Calculated properties

Within HSE06, a pair made of a nitrogen dopant on an oxygen site and lithium at an interstitial site in zincite (ZnO) (charge +1, spin 1/2, about Cs symmetry, nucleus: Zn with 3 O at 1.93 to 1.94 Å and 1 N at 2.18 Å, 2.18 Å from the atom with the most spin) (remark: the isotropic part lacks core polarization) is found to have a principal component of A(⁶⁷Zn) with the smallest absolute value of 4.75 MHz, a zinc-67 hyperfine interaction along the principal axis of intermediate coupling strength of -22.1 MHz and a largest-magnitude principal value of the ⁶⁷Zn hyperfine tensor of -23.0 MHz.